Task: estimate the r2SCAN result for an O atom (bonded to 2 In and 1 Ga at 1.81 to 2.17 Å) in a-InGaZnO (In:Ga:Zn = 2:1:1) (defect-free, quenched sample 3) (remark: such values missed their lab check; a learned potential made the glass).
Answer: ¹⁷O quadrupolar coupling constant C_Q 4.91 MHz and quadrupolar asymmetry 0.61

Task: estimate the r²SCAN with semicore states result for an O atom (bonded to 3 In and 1 Ga at 1.84 to 2.27 Å) in a-InGaZnO (In:Ga:Zn = 2:2:1) (defect-free, quenched sample 8) (remark: such values missed their lab check; a learned potential made the glass).
Answer: ¹⁷O quadrupolar coupling constant C_Q -2.65 MHz

Q: What does r2SCAN give for an O atom (bonded to 3 Ga; 3.44 Å from the defect) at an O vacancy (charge +2; the missing O was bonded to 1 In and 2 Ga; nearest metals Ga at 1.7 Å, Ga at 2.1 Å, In at 2.8 Å, Zn at 3.0 Å and Ga at 3.4 Å) in a-InGaZnO (In:Ga:Zn = 1:4:1) (remark: such values missed their lab check; a learned potential made the glass)?
A: The ¹⁷O quadrupolar coupling constant C_Q is 6.20 MHz and the quadrupolar asymmetry is 0.12.

Q: What does LAK on r²SCAN geometries give for an O atom (bonded to 2 In and 1 Ga at 1.85 to 2.16 Å) in amorphous In-Ga-O with In:Ga = 1:1 (defect-free, quenched sample 3) (remark: such values missed their lab check; a learned potential made the glass)?
A: The ¹⁷O quadrupolar coupling constant C_Q is 3.70 MHz.

Task: estimate the r2SCAN result for an O atom (bonded to 2 In and 2 Zn; 3.54 Å from the defect) at an O vacancy holding one H (charge +1; as H on metal; the missing O was bonded to 3 In; nearest metals In at 2.0 Å, In at 2.3 Å, In at 2.5 Å, Zn at 3.6 Å and In at 3.7 Å) in a-InGaZnO (In:Ga:Zn = 3:1:2) (remark: such values missed their lab check; a learned potential made the glass).
Answer: ¹⁷O quadrupolar coupling constant C_Q 3.53 MHz and quadrupolar asymmetry 0.80

Task: estimate the LAK on r²SCAN geometries result for an O atom (bonded to 4 In; 3.69 Å from the defect) at an O vacancy holding two H (charge +2; as one H on metal and a hydroxyl; the missing O was bonded to 4 In; nearest metals In at 1.9 Å, In at 2.2 Å, In at 2.3 Å, In at 2.5 Å and In at 3.7 Å) in amorphous In2O3 (remark: such values missed their lab check; a learned potential made the glass).
Answer: ¹⁷O quadrupolar coupling constant C_Q 2.20 MHz

Q: What does LAK on r²SCAN geometries give for an O atom (of a hydroxyl; neighbours Zn at 1.95 Å (which has 4 O), Zn at 2.07 Å (4 O), In at 2.35 Å (6 O); H at 0.969 Å; 0.97 Å from the defect) at interstitial H (charge +1; as a hydroxyl; nearest metals Zn at 2.4 Å, Zn at 2.5 Å, In at 2.7 Å, Ga at 3.5 Å and In at 3.6 Å) in a-InGaZnO4 at a low density of 5.24 g/cm³ (remark: such values missed their lab check; a learned potential made the glass)?
A: The ¹⁷O quadrupolar coupling constant C_Q is -6.80 MHz and the quadrupolar asymmetry is 0.28.

Task: estimate the LAK on r²SCAN geometries result for an O atom (bonded to 1 In and 3 Zn; 3.17 Å from the defect) at interstitial H (charge -1; as a hydroxyl; nearest metals In at 2.3 Å, Zn at 2.4 Å, Zn at 2.6 Å, In at 2.7 Å and Zn at 2.7 Å) in amorphous In-Zn-O with In:Zn = 1:3 (remark: such values missed their lab check; a learned potential made the glass; it may ionize in a larger cell; metals trap two of the electrons, and in HSE06 such forms are almost never as stable as charge +1).
Answer: ¹⁷O quadrupolar coupling constant C_Q 1.40 MHz

Q: What does r2SCAN give for an O atom (bonded to 2 In and 1 Zn; 3.43 Å from the defect) at interstitial H (charge -1; as a hydroxyl; nearest metals In at 2.6 Å, In at 2.6 Å, Zn at 2.7 Å, Zn at 2.8 Å and Zn at 3.0 Å) in amorphous In-Ga-Zn oxide (In:Ga:Zn = 2:1:2) (remark: such values missed their lab check; a learned potential made the glass; it may ionize in a larger cell; metals trap two of the electrons, and in HSE06 such forms are almost never as stable as charge +1; includes a lasting rearrangement of the glass)?
A: The ¹⁷O quadrupolar coupling constant C_Q is 5.49 MHz and the quadrupolar asymmetry is 0.12.

Q: What does HSE06 on r²SCAN geometries give for an O atom (bonded to 2 In and 1 Ga; 2.79 Å from the defect) at an O vacancy holding one H (charge +1; as H on metal; the missing O was bonded to 2 In and 1 Ga; nearest metals In at 2.0 Å, In at 2.1 Å, Ga at 2.8 Å, In at 3.1 Å and Ga at 3.2 Å) in amorphous In-Ga oxide (In:Ga = 2:1) (remark: such values missed their lab check; a learned potential made the glass; includes a lasting rearrangement of the glass)?
A: The ¹⁷O quadrupolar coupling constant C_Q is 6.01 MHz.

Q: What does r2SCAN give for an O atom (bonded to 3 In; 3.18 Å from the defect) at an O vacancy (charge 0; the missing O was bonded to 3 In and 1 Zn; nearest metals Zn at 1.8 Å, In at 2.1 Å, In at 2.6 Å, In at 2.7 Å and Ga at 3.1 Å) in a-InGaZnO (In:Ga:Zn = 4:2:3) (remark: such values missed their lab check; a learned potential made the glass)?
A: The ¹⁷O quadrupolar coupling constant C_Q is 5.22 MHz and the quadrupolar asymmetry is 0.58.

Task: estimate the HSE06 on r²SCAN geometries result for an O atom (bonded to 1 In and 2 Ga at 1.84 to 2.41 Å) in a-InGaZnO (In:Ga:Zn = 2:3:1) (defect-free, quenched sample 2) (remark: such values missed their lab check; a learned potential made the glass).
Answer: ¹⁷O quadrupolar coupling constant C_Q 4.23 MHz

Task: estimate the r2SCAN result for an O atom (bonded to 1 In and 3 Zn at 1.90 to 2.18 Å) in amorphous In-Zn-O with In:Zn = 1:1 (defect-free, quenched sample 2) (remark: such values missed their lab check; a learned potential made the glass).
Answer: ¹⁷O quadrupolar coupling constant C_Q 1.34 MHz and quadrupolar asymmetry 0.43

Task: estimate the r2SCAN result for an O atom (bonded to 4 In; to 3 In without the defect; 3.52 Å from the defect) at an O vacancy (charge 0; the missing O was bonded to 3 In; nearest metals In at 1.7 Å, In at 2.1 Å, In at 2.1 Å, In at 3.1 Å and In at 3.6 Å) in a-InGaZnO (In:Ga:Zn = 10:1:1) (remark: such values missed their lab check; a learned potential made the glass).
Answer: ¹⁷O quadrupolar coupling constant C_Q 3.23 MHz and quadrupolar asymmetry 0.55

Q: What does HSE06 on r²SCAN geometries give for an O atom (bonded to 1 Ga and 3 Zn; to 4 Zn without the defect; 3.63 Å from the defect) at an O vacancy holding one H (charge +1; as H on metal; the missing O was bonded to 1 Ga and 3 Zn; nearest metals Zn at 1.7 Å, Zn at 1.8 Å, Zn at 2.6 Å, Ga at 3.2 Å and Ga at 3.2 Å) in amorphous Ga-Zn-O with Ga:Zn = 1:1 (remark: such values missed their lab check; a learned potential made the glass; includes a lasting rearrangement of the glass)?
A: The ¹⁷O quadrupolar coupling constant C_Q is 1.18 MHz.

Q: What does r2SCAN give for an O atom (bonded to 1 In and 2 Ga at 1.86 to 2.06 Å) in amorphous In-Ga-Zn oxide (In:Ga:Zn = 1:2:1) (defect-free, quenched sample 4) (remark: such values missed their lab check; a learned potential made the glass)?
A: The ¹⁷O quadrupolar coupling constant C_Q is 4.37 MHz and the quadrupolar asymmetry is 0.23.